Compound  System  Theory  Remark  Si 2p3/2 BE (vs. E_vac of the adsorbate-free surface, one-point calibration to experiment) [eV]  Si 2p3/2 BE shift from the substrate signal [eV]
H-terminated Si(100)-(2×1) (one H per dimer atom)  surface Si atom (bonded to H and 2 Si, and to F of the adsorbate; 0.1 Å above the adsorbate-free surface's top heavy atom) beside reacted hexafluorobutadiene (split into C4F5 (on Si) and F (on Si)), coverage 0.85 per nm²  HSE06 ΔSCF on r2SCAN+rVV10 geometries  its lab check passed, but had no case like this; other products may be lower  105.36  1.45